Na₃Cu₂IrO₆ (space group C2/m); r2SCAN; average electron effective mass 0.95 m_0
Tl₂MgBr₈ (space group C2/c); r²SCAN+rVV10; NN Tl–Br separation 2.53 Å; NN Mg–Br separation 2.67 Å
NiPt3Si4 (space group P21/m); r2SCAN; ρλ along the worst axis 24.6 ×10⁻¹⁶ Ω m²
Ba₂As₂Te₅ (space group P2₁); r²SCAN+rVV10; hole band mass in a direction inclined at 3° to [001] 0.73 m_0; hole eff. mass (3° from bc-plane normal) 0.93 m_0; hole effective mass along the b axis 4.3 m_0
AgBi₂PuO₈ (space group C2/m); r2SCAN; magnitude of ms(Pu) with SOC 0.94 μB
lead(II) telluride (PbTe) (space group P6₃/mmc); r²SCAN+rVV10; mean net atomic charge of Pb from Bader analysis 0.76 e; mean net atomic charge of Te from Bader analysis -0.76 e
HfNbNi₂Si₄ (space group P4mm); r2SCAN; Hf 5d PDOS at EF (states/eV/Hf atom) 0.59; Nb 4d PDOS at EF (states/eV/Nb atom) 0.48; Ni 3d PDOS at EF (states/eV/Ni atom) 0.39; Si 3p PDOS at EF (states/eV/Si atom) 0.14
Sc₄Ir₃In (space group P4/mmm); r2SCAN; reflectance (λ = 450 nm) 34 %; reflectance (λ = 550 nm) 37 %; reflectance (λ = 633 nm) 51 %; reflectance (λ = 650 nm) 53 %
CoNi2Zn (space group Pmmm); r2SCAN; reflectance (λ = 450 nm) 59 %; reflectance (λ = 550 nm) 62 %; reflectance (λ = 633 nm) 68 %; reflectance (λ = 650 nm) 69 %
YTiNi₂ (space group P4/mmm); r2SCAN; volume-specific absorption cross-section σ_abs/V of a small sphere in H₂O (400–700 nm) 15 μm²/μm³; volume-specific absorption cross-section σ_abs/V of a small sphere in H₂O (700–1350 nm) 6.4 μm²/μm³
Na2HgGeO4 (space group Pmn21); HSE06; calculated lowest direct bandgap 2.97 eV; calculated band gap in the presence of spin-orbit coupling 2.80 eV; calculated direct gap Eg,dir with spin-orbit coupling included 2.93 eV
cupric phosphate (Cu₃(PO₄)₂) (space group P2₁/c); r2SCAN; electron effective mass along [010] 8.5 m_0; effective electron mass at 4° to the [101̄] direction 9.6 m_0; effective mass of electrons in the [101] direction 37 m_0
CuAu₄Zn₇ (space group P1̄); r2SCAN; smallest zinc–zinc separation d_min 2.58 Å; NN Cu–Au separation 2.61 Å; NN Cu–Zn separation 2.61 Å; NN Au–Zn separation 2.64 Å
Ba₅Au₂ (space group C2/c); r2SCAN; NN Ba–Au separation 3.30 Å
BaNiRuAs₂ (space group I4̄m2); r2SCAN; ε2 at 3 eV excluding the intraband (Drude) term 9.0; ε2 at 5 eV excluding the intraband (Drude) term 7.5
Ni(SeO₃)₂ (space group P2₁/c); r²SCAN+U; C46 9.8 GPa